Within an optimally tuned hybrid (PBE-based, with a spin-orbit correction), Nb(BO3)(TeO3) (P2_1, monoclinic) is found to have a calculated Eg^dir − Eg (optimally tuned hybrid) of 0.03 eV.
Rb2SiF6 (P63mc) was studied in r²SCAN, where its total magnetic moment per atom equals 0.00 μB per atom.
Within r²SCAN, ordered Cs0.5Rb0.5NbO3 (P-1, triclinic) is found to have a total magnetic moment per atom of 0.00 μB per atom.
Cu2ZnTcO6 (P-1) was studied in r2SCAN+rVV10, where its ΔEf equals -1.21 eV/atom.
MnRuPd6 (Fm-3m, cubic) was studied in r²SCAN, where its largest site-resolved magnetic moment equals 4.25 μB, its magnetic polarization J equals 0.86 T, its modulus of the electron spin polarization P(EF) equals 52 % and its energy change from FM to the most stable non-FM ordering equals 20 meV per magnetic atom.
Ba2BiNbO6 (Fm-3m) was studied in r²SCAN, where its mean atomic volume equals 15.9 Å³ per atom.
Within r²SCAN, YPtAl (P-62m) is found to have a total magnetic moment per atom of 0.00 μB per atom.
Cs3SrAlSn3 (Cmc21) was studied in r²SCAN, where its mass density equals 3.92 g/cm^3, its energy relative to the most stable decomposition products equals 81 meV atom⁻¹ and its atomization energy per atom equals 2.50 eV/atom.